Calculated properties

Calculations on BaOs2P2 in I4/mmm, #139 with r2SCAN+rVV10 yield a volumetric mass density of 9.69 g cm⁻³, an energy above the lowest-energy combination of other phases of -109 meV per atom, an atomization energy per atom of 6.09 eV/atom and a N(E_F) of 0.34 per eV per atom.

Measurements on TbB4 (P4/mbm) find a density of 6.55 g/cm³. With GGA-PBE, we obtain for TbB4 in P4/mbm a volumetric mass density of 6.57 g cm⁻³, an energy above the lowest-energy combination of other phases of -112 meV per atom and a N(E_F) of 0.10 per eV per atom.